DFT results

[PBEsol] N diffusion in bulk Ir (remark: the same calculation in r2SCAN missed its lab check): Em of interstitial N = 2.10 eV